r²SCAN+rVV10 on rev-vdW-DF2 geometries run on bare rutile SnO2(110), ordered monolayer of the carboxylic acid C5H10O2 (R-COOH → RCOO* + H*, R = butyl, H* on a surface anion), 4.66 molecules per nm², 2 per cell (remark: not checked against measurements; sensitive to the slab's thickness; not every molecule is bonded to the surface; protons moved, so the layer isn't quite the equation's product) finished: per-molecule reaction energy ΔE_r (from the uncoated surface and gaseous reactant, ΔE_r < 0 favorable) = -2.30 eV
r²SCAN+rVV10 on rev-vdW-DF2 geometries run on bare GaN(10-10), ordered monolayer of the phosphonic acid C11H25O4P (R-PO(OH)2 → RPO3H* + H*, R = 11-hydroxyundecyl, H* on a surface anion), 4.06 molecules per nm², 2 per cell (remark: not checked against measurements; protons moved, so the layer isn't quite the equation's product) finished: per-molecule reaction energy ΔE_r (from the uncoated surface and gaseous reactant, ΔE_r < 0 favorable) = -5.56 eV
rev-vdW-DF2 run on bare wurtzite ZnO(10-10), ordered monolayer of the phosphonic acid C2H7O3P (R-PO(OH)2 → RPO3H* + H*, R = ethyl, H* on a surface anion), 2.39 molecules per nm², 2 per cell (remark: not checked against measurements; protons moved, so the layer isn't quite the equation's product) finished: per-molecule reaction energy ΔE_r (from the uncoated surface and gaseous reactant, ΔE_r < 0 favorable) = -3.45 eV, ΔE_rxn per unit area (vs uncoated surface + gas, negative if exothermic) = -8.2 eV/nm²
rev-vdW-DF2 run on bare Nb(110) surface, ordered monolayer of the phosphonic acid C6H7O3P (R-PO(OH)2 → RPO3H* + ½ H2, R = phenyl), packing density 5.21 molecules/nm², 2 per supercell (remark: not checked against measurements; a packing that reacted further is lower, so the layer may not last) finished: per-molecule reaction energy ΔE_r (from the uncoated surface and gaseous reactant, ΔE_r < 0 favorable) = -2.81 eV, ΔE_rxn per unit area (vs uncoated surface + gas, negative if exothermic) = -14.6 eV/nm²